Calculated properties

IrYH6 (No. 166) by r2SCAN meta-GGA -> modulus of elasticity in shear 42 GPa, E 108 GPa
ZnMgS2 (No. 115) by ensemble Monte Carlo (on r2SCAN's valleys corrected by HSE06) -> electron ⟨v⟩ over the first 50 nm travelled at F = 100 kV/cm 1.57 10⁷ cm/s, drift velocity of electrons in an electric field of 100 kV/cm 1.74 10⁷ cm/s
Ni2BiTe3 (No. 164) by r2SCAN+rVV10 -> formation energy from the elements -0.20 eV/atom
MoSeS (P63mc), carriers: holes by full matrix elements in PBEsol, on HSE06's bands -> hole mobility calculated with full matrix elements 410 cm2/V·s
calcite-type aluminium orthoborate, temperature: 300, grain: 20 by Boltzmann equation in r2SCAN -> direction-averaged lattice contribution to the thermal conductivity at 300 K from Boltzmann transport theory at the r2SCAN level 44.31 W/mK, lowest directional κL at 300 K (r2SCAN, phonon BTE) 42.56 W/mK, lattice thermal conductivity anisotropy ratio κ_max/κ_min at 300 K (BTE, r2SCAN) 1.06, mean phonon Γ/ω at 300 K (r2SCAN BTE) 0.55 %, relative coherence contribution to the lattice thermal conductivity at 300 K (BTE, r2SCAN) 1.04 %, r2SCAN orientationally averaged lattice thermal conductivity κ_lat for 20 nm grains at 300 K 16.0 W/mK
AlBe4Pt (No. 187) by phonons alone in r2SCAN, at 300 K -> electron mean free path λ at 300 K (r2SCAN) 11.5 nm
ZrTeS(001) surface (No. 11) by r2SCAN+rVV10 -> E_vac − EF 5.15 eV
BeZnSe2 (No. 115) by G0W0 from r2SCAN (with r2SCAN's spin-orbit coupling added) -> theoretical minimum direct band gap (G0W0+SOC) 3.91 eV, theoretical ΔEg (direct minus fundamental, SOC-corrected G0W0) 0.00 eV
ScY3O6 (No. 148) by r2SCAN meta-GGA -> net spin moment 0.00 μB per atom
Ti3P2Se (P63/mmc) by r2SCAN meta-GGA -> formation energy from the elements -1.26 eV/atom
Ni3MgB2 (No. 66) by r2SCAN meta-GGA -> D_calc 6.22 g/cm3, signed distance to the hull of all other phases (positive above) 22 meV per atom, cohesive energy Ec 5.05 eV/atom, DOS(EF) 0.33 per eV per atom
Nb3Bi2Te5 (No. 217), temperature: 600, bands: hse06, carriers: electrons, doping: 19 by perturbation theory (r2SCAN) -> electronic dielectric constant supplied to AMSET 24.6